First-principles data

When the gas-phase reaction Bi(NHtBu)3 → Bi(NH2)(NHtBu)2 + Me2C=CH2 is calculated with ωB97M-V//PBE0-D3(BJ) (remark: not checked against measurements), the enthalpy of activation at 298 K (one step) is 270.3 kJ mol⁻¹, the Gibbs free energy of activation at 298 K and 1 bar (one step) is 268 kJ mol⁻¹, the Gibbs free energy of activation at 500 K and 1 bar (one step) is 266 kJ mol⁻¹ and the Gibbs free energy of activation at 700 K and 1 bar (one step) is 264 kJ mol⁻¹. We ran PW6B95-D3(BJ)//ωB97X-D3(BJ) on H + InF3 → HF + InF2 (abstraction, gas phase) (remark: the same calculation in ωB97M-V missed its lab check on activation energies) and found that its doublet TS enthalpy relative to isolated reactants (T = 298 K) is -8.2 kJ mol⁻¹. When the gas-phase reaction MoOF4 + cyclo[NHSiH2NHSiH2] → MoO(NHSiH2NHSiH2F)F3 (second reactant: a molecular model of a silazane ring of two Si; surface modeled: silicon nitride) is calculated with PBE0-D3(BJ)//ωB97X-D3(BJ) (remark: not checked against measurements; a structure keeps a stray imaginary mode), the activation enthalpy ΔH‡ at 298 K for the singlet pathway from isolated reactants is -37.4 kJ mol⁻¹. We ran r2SCAN-D4//ωB97X-D3(BJ) on the gas-phase reaction Ru(EtCp)(dmpd) + C6H5OH → Ru(OC6H5)(EtCp) + Hdmpd (second reactant: a molecular model of a phenolic hydroxyl; surface modeled: an oxidised carbon mask, or a resist; Hdmpd: 2,4-dimethyl-1,3-pentadiene, dmpd: 2,4-dimethylpentadienyl) (remark: not checked against measurements; the saddle lies below the separated products; part of the path wasn't followed, so the barrier may be higher) and found that its activation enthalpy ΔH‡ at 298 K for the singlet pathway from isolated reactants is 41.6 kJ mol⁻¹. We ran CCSD(T)//ωB97X-D3(BJ) on the gas-phase reaction HF + cyclo[OSiH2OSiH2] → HOSiH2OSiH2F (second reactant: a molecular model of a siloxane ring of two Si; surface modeled: silica) (remark: not checked against measurements) and found that its activation enthalpy ΔH‡ at 298 K for the singlet pathway from isolated reactants is 33.9 kJ mol⁻¹. We ran ωB97M(2)//PBE0-D3(BJ) on the gas-phase reaction SiH3Et → SiH2 + C2H6 (remark: the same calculation in ωB97M-V missed its lab check) and found that its enthalpy of activation at 298 K (one step) is 296.6 kJ mol⁻¹. When the gas-phase ligand exchange SiHCl3 + AlH(CH3)2 → SiH2Cl2 + Al(CH3)2Cl is calculated with PW6B95-D3(BJ)//ωB97X-D3(BJ) (remark: not checked against measurements), the activation enthalpy ΔH‡ at 298 K for the singlet pathway from isolated reactants is -11.2 kJ mol⁻¹. When H + B(CH3)3 → H2 + B(CH2)(CH3)2 (abstraction, gas phase) is calculated with ωB97M-V//ωB97X-D3(BJ) (remark: this method missed its lab check on activation energies), the doublet TS enthalpy relative to isolated reactants (T = 298 K) is 24.1 kJ mol⁻¹. When the gas-phase reaction Mo(N(CH3)2)4 → Mo(CH3NCH2)(N(CH3)2)2 + HN(CH3)2 is calculated with r2SCAN+rVV10//PBE0-D3(BJ) (remark: the same calculation in ωB97M-V missed its lab check on main-group barriers; the products need a change of spin), the activation enthalpy at 298 K (one step) is 163.2 kJ mol⁻¹. When the gas-phase reaction Hf(CH3)2Cp2 + Si(OH)(OSiH3)3 → Hf(CH3)Cp2(OH) + Si(CH3)(OSiH3)3 (second reactant: a molecular model of a lone silanol; surface modeled: silica) is calculated with PBE0-D3(BJ)//ωB97X-D3(BJ) (remark: not checked against measurements), the activation enthalpy ΔH‡ at 298 K for the singlet pathway from isolated reactants is 50.8 kJ mol⁻¹. When the gas-phase reaction Zr(NEt2)4 + H2S → Zr(NEt2)3(SH) + HNEt2 is calculated with PBE0-D3(BJ) (remark: not checked against measurements; the barrier from the reactants' complex may be much higher), the enthalpy of activation at 298 K (one step, relative to separated reactants) is -9.2 kJ mol⁻¹ and the single-step activation entropy from isolated reactants at T = 298 K, p = 1 bar is -170 J/(mol K). When the gas-phase reaction SnMe(NMe2)3 + NH3 → SnMe(NH2)(NMe2)2 + HNMe2 is calculated with CCSD(T)//PBE0-D3(BJ) (remark: not checked against measurements; the barrier from the reactants' complex may be much higher), the enthalpy of activation at 298 K (one step, relative to separated reactants) is 47.3 kJ mol⁻¹. When the gas-phase reaction Si2H6 + H2O → SiH3(OH) + SiH4 is calculated with ωB97M-V//PBE0-D3(BJ) (remark: not checked against measurements; the barrier from the reactants' complex may be much higher), the enthalpy of activation at 298 K (one step, relative to separated reactants) is 158.7 kJ mol⁻¹, the one-step free-energy barrier at T = 298 K and p = 1 bar, measured from the isolated reactants is 197 kJ mol⁻¹, the one-step free-energy barrier at T = 500 K and p = 1 bar, measured from the isolated reactants is 223 kJ mol⁻¹ and the one-step free-energy barrier at T = 700 K and p = 1 bar, measured from the isolated reactants is 249 kJ mol⁻¹. We ran PW6B95-D3(BJ)//ωB97X-D3(BJ) on the gas-phase reaction MoO2Br2 + SiH(OSiH3)3 → Mo(OSi(OSiH3)3)(OH)Br2 (second reactant: a molecular model of a hydride; surface modeled: silica) (remark: not checked against measurements) and found that its activation enthalpy ΔH‡ at 298 K for the singlet pathway from isolated reactants is 164.2 kJ mol⁻¹. When the gas-phase reaction Zn(N(CH3)2)(C2H5) → ZnH(N(CH3)2) + C2H4 is calculated with CCSD(T)//PBE0-D3(BJ) (remark: the same calculation in ωB97M-V missed its lab check on main-group barriers), the activation enthalpy at 298 K (one step) is 200.1 kJ mol⁻¹. When the gas-phase reaction Al(CH3O)(CH3)2 → AlH(CH3)2 + HCHO is calculated with r2SCAN-D4//PBE0-D3(BJ) (remark: the same calculation in ωB97M-V missed its lab check on main-group barriers; the saddle lies below the separated products), the activation enthalpy at 298 K (one step) is 183.5 kJ mol⁻¹. We ran ωB97M-V//ωB97X-D3(BJ) on the gas-phase abstraction SiH(N(CH3)2)3 + OH → Si(N(CH3)2)3 + H2O (remark: this method missed its lab check on activation energies) and found that its doublet TS enthalpy relative to isolated reactants (T = 298 K) is -14.8 kJ mol⁻¹. When the gas-phase oxidative addition PtCl2(CO) + Si2H6 → Pt(SiH3)2Cl2(CO) is calculated with ωB97M-V//ωB97X-D3(BJ) (remark: this method missed its lab check on activation energies), the activation enthalpy ΔH‡ at 298 K for the singlet pathway from isolated reactants is -80.6 kJ mol⁻¹. When the gas-phase reaction GeCl3(StBu) → GeCl3(SH) + Me2C=CH2 is calculated with ωB97M(2)//PBE0-D3(BJ) (remark: not checked against measurements), the enthalpy of activation at 298 K (one step) is 186.8 kJ mol⁻¹. When the gas-phase reaction Si(CH3)3(OC(CF3)(CHC(CF3)(O))) → Si(CH2)(CH3)(OC(CF3)(CHC(CF3)(O))) + CH4 is calculated with ωB97M-V//PBE0-D3(BJ) (remark: this method missed its lab check on main-group barriers), the activation enthalpy at 298 K (one step) is 347.1 kJ mol⁻¹. We ran rev-vdW-DF2//PBE0-D3(BJ) on the gas-phase reaction Al(EtCp)Cl2 → Al(CH3)Cl2 + cyclo[C(CH2)CHCHCHCH] (remark: the same calculation in ωB97M-V missed its lab check on main-group barriers; a bond opens before this saddle, over an unknown barrier) and found that its activation enthalpy at 298 K (one step) is 175.0 kJ mol⁻¹. We ran ωB97M-V//PBE0-D3(BJ) on the gas-phase reaction MoCl4(thf)2 + SiH4 → MoHCl3(thf)2 + SiH3Cl (thf: tetrahydrofuran) (remark: not checked against measurements; oxidative addition wasn't searched) and found that its enthalpy of activation at 298 K (one step, relative to separated reactants) is 73.2 kJ mol⁻¹, its one-step free-energy barrier at T = 298 K and p = 1 bar, measured from the isolated reactants is 116 kJ mol⁻¹, its one-step free-energy barrier at T = 500 K and p = 1 bar, measured from the isolated reactants is 147 kJ mol⁻¹ and its one-step free-energy barrier at T = 700 K and p = 1 bar, measured from the isolated reactants is 178 kJ mol⁻¹. We ran PW6B95-D3(BJ)//ωB97X-D3(BJ) on the gas-phase abstraction Cu(iPr-amd) + CH3 → Cu(CH3CH(CH3)NC(CH3)NC(CH3)CH3) + CH4 (iPr-amd: N,N'-diisopropylacetamidinate) (remark: the same calculation in ωB97M-V missed its lab check on activation energies) and found that its doublet TS enthalpy relative to isolated reactants (T = 298 K) is -45.1 kJ mol⁻¹. When the gas-phase reaction GaH2(iPr) → GaH + C3H8 is calculated with PBE0-D3(BJ) (remark: not checked against measurements), the enthalpy of activation at 298 K (one step) is 208.1 kJ mol⁻¹ and the entropy change from reactants to transition state at 298 K and 1 bar, one step is -9 J/(mol K).